DFT results

Within r²SCAN+rVV10, Pb2Zr2N3F3 in Pmmm (at 15 GPa) is found to have a volume of 13.6 Å³/atom.

Within PET-MAD-S 1.6 (machine-learned potential), RuCuAl in F-43m (+3% (111) biaxial strain, out-of-plane dimension fixed) is found to have an energy relative to the unstrained cell of 24.12 meV/atom and a mean in-plane stress, positive in tension of 8.127 GPa.

Measurements on SiC (cubic, F-43m) find a smallest direct gap of 6.0 eV (300 K). 24R-SiC in R3m was studied in r²SCAN, where its computed smallest direct gap equals 3.249 eV.

Within PBE+D3(BJ), TaW₃S₈ in Cm is found to have a volume of 17.6 Å³/atom.

Hf₃Ti₅N₈ in Pmmm was studied in BLYP, where its computed band gap equals 0.00 eV.

Within WC, MgCd₃Zn₂O₆ in P3m1 is found to have a volume of 13.8 Å³/atom.

Within PET-OMat-S (machine-learned potential), Ta₃Zr₃Sb₂ in Pmm2 is found to have a formation energy of -0.20 eV/atom.

rhombohedral lanthanum ferrite was studied in GGA-PBE, where its computed smallest direct gap equals 0.805 eV.

In2AlBi3 in P3m1 was studied in GGA-PBEsol, where its volume equals 35.9 Å³/atom.

NbRhCoAg in Pmmm ((001) in-plane biaxial strain of +1%) was studied in r²SCAN, where its lattice constant a equals 3.571 Å, its lattice constant b equals 4.059 Å, its lattice constant c equals 4.008 Å, its density equals 10.37 g/cm³, its mean distance to the nearest neighbour equals 2.684 Å and its shortest distance from Ag to its first shell of neighbours equals 2.684 Å.

SnSi₃ in P-4m2 ((110) in-plane biaxial strain of +1%) was studied in GGA-PBE, where its strain normal to the (110) plane equals -0.801 %.

TaHf₃N₄ in R-3m (at a pressure of 1.5 GPa) was studied in vdW-DF-cx, where its computed band gap equals 0.00 eV.

Mn₃FeF₈ in P2/m was studied in GGA-PBEsol, where its magnetic moment equals 0.08 μB/atom.

Within PBE+D3(BJ), TaMoP₂Cl₂ in P-6m2 (at a pressure of 1 GPa) is found to have a volume of 17.0 Å³/atom.

CdMnSe₂ in Cm (+2.25% uniaxial strain parallel to [001]) was studied in GGA-PBEsol, where its largest spin moment on one atom equals 4.146 μB, its energy relative to the unstrained cell equals 1.645 meV/atom and its uniaxial stress, positive in tension equals 0.944 GPa.

Within r²SCAN+D3(BJ), W3SnS4Te4 in P3m1 (remark: doubtful) is found to have a density of states within about 0.4 eV of the Fermi level of 0.178 states/eV per atom.

Mo₂S₃Se in P3m1 (+1.5% uniaxial strain parallel to [1-100]) was studied in HSEsol (remark: doubtful: it includes the strain energy of another functional's geometry), where its energy relative to the unstrained cell equals 5.157 meV/atom.

A sheet of AsTeCl was studied in HSE, where its computed smallest direct gap equals 2.771 eV.

Within DFT-LDA, Ge₃S₂Te in I4/mmm is found to have a density of 5.401 g/cm³, a mean distance to the nearest neighbour of 2.635 Å, a lattice constant a of 3.913 Å, a lattice constant c of 16.45 Å and a mean distance from the Ge site to its 6 nearest neighbours of 2.760 Å.

Within GGA-PBEsol, Pb₂RuTaO₆ in P4/mmm (+2% uniaxial strain parallel to [001]) is found to have a volume of 12.9 Å³/atom.

Zr2N2O in I4/mmm (at 4.5 GPa) was studied in GGA-PBEsol, where its lattice constant a equals 3.946 Å, its lattice constant c equals 10.97 Å, its density equals 4.403 g/cm³, its mean distance to the nearest neighbour equals 2.018 Å, its shortest distance from N to its first shell of neighbours equals 2.129 Å and its longest distance from N to its first shell of neighbours equals 2.129 Å.

Ge₂Ga₂Se₅ in P-3m1 was studied in DFT-LDA, where its volume equals 20.9 Å³/atom.

HgClI in P-4m2 was studied in LAK, where its electron effective mass equals 0.23 m_e.

Within DFT-LDA, Zr₄Si₅P₃ in Pm is found to have a mean distance from the Si site to its first shell of neighbours of 2.648 Å.

Within rigid-ion Morse (force field), SnSiO₄ in Cmmm ((001) in-plane biaxial strain of +1.5%) is found to have an energy relative to the unstrained cell of 6.713 meV/atom and a mean in-plane stress, positive in tension of 6.934 GPa.

Cu₂AlGaO₄ in P-3m1 was studied in DFT-LDA, where its electron effective mass equals 0.54 m_e.

VBi2FeO6 in C2/c was studied in r²SCAN, where its largest spin moment on one atom equals 3.640 μB.

gold(I) sulfide (Au₂S) in Pn-3m (at a pressure of 1.5 GPa) was studied in HSE, where its computed band gap equals 2.84 eV.

HfTa3NbC5 in I4mm (-0.75% biaxial strain in the (100) plane) was studied in BLYP, where its density of states within about 0.2 eV of the Fermi level equals 0.309 states/eV per atom.

Measurements on unstrained Sn3N4 (γ, spinel, Fd-3m) find a density of 7.42 g/cm³. Within GGA-PBEsol, β-tin nitride (-1.5% uniaxial strain parallel to [0001]) is found to have a lattice constant a of 8.869 Å, a lattice constant c of 3.384 Å, a density of 5.939 g/cm³, a mean distance to the nearest neighbour of 2.026 Å, a shortest distance from N to its first shell of neighbours of 2.025 Å and a longest distance from N to its first shell of neighbours of 2.061 Å.

Experimentally, GeBi4Te7 (P-3m1) has an electron mass of 0.27 m_e (conductivity mass, strongly degenerate n-type, reflectivity). Within r²SCAN, GeBi₄Te₇ in P-3m1 (at a pressure of 1 GPa) is found to have an electron effective mass of 0.10 m_e.

As measured, FeP (Pnma) has an ordered moment of 0.41 μB (MnP type, for Fe, double helix). MnP-type iron monophosphide was studied in GGA-PBEsol, where its largest spin moment on one atom equals 0.632 μB.